Ti (space group P63/mmc) / r²SCAN+rVV10 / cohesive energy: 4.87 eV/atom [expt.: Ti (α (hcp), P63/mmc): cohesive energy 4.85 eV per atom]